Calculated properties

- YZrSbO6 in P-31m: MACE-MPA-0 (machine-learned potential) formation energy from the elements -2.80 eV atom⁻¹
- SnCd3S2Se2 in Pmm2: optB86b-vdW formation energy from the elements -0.56 eV atom⁻¹